Calculated properties

BaSr2CaCl8 (Pmmm) was studied in r²SCAN+rVV10, where its calculated direct band gap equals 5.63 eV.

Within r²SCAN+U+rVV10, NaTlMnCl4 (P2_1/m) is found to have a calculated direct band gap of 4.34 eV and a calculated band-gap energy (incl. SOC) of 3.88 eV.

Within HSE06, FeIn2SbO7 (Imma) is found to have a calculated direct band gap of 2.10 eV and a calculated band-gap energy (incl. SOC) of 1.96 eV.

CsCdIrBr6 (P312) was studied in HSE06, where its calculated direct band gap equals 3.46 eV, its calculated band-gap energy (incl. SOC) equals 3.25 eV and its calculated direct gap Eg,dir with spin-orbit coupling included equals 3.27 eV.